DFT results

Task: estimate the r²SCAN on HSE06 geometries result for the aluminum–carbon complex (Al_Si–C_Si) in low quartz (SiO2) (charge 0, spin 1/2, about C1 symmetry, nucleus: O with 1 Si at 1.66 Å, with the most spin) (remark: in a test radical the isotropic part was over 25% off the all-electron value).
Answer: isotropic ¹⁷O hyperfine constant A_iso -93.0 MHz and A_dip(¹⁷O) (A∥ = A_iso + 2A_dip) -132 MHz

Task: estimate the r²SCAN on HSE06 geometries result for hafnium-site manganese in baddeleyite-type HfO2 (charge -1, spin 2, about C1 symmetry, nucleus: O with 3 Hf at 2.08 to 2.18 Å and 1 Mn at 2.26 Å, 2.26 Å from the atom with the most spin) (remark: in a test radical the isotropic part was over 25% off the all-electron value).
Answer: isotropic ¹⁷O hyperfine constant A_iso -12.3 MHz and A_dip(¹⁷O) (A∥ = A_iso + 2A_dip) -1.91 MHz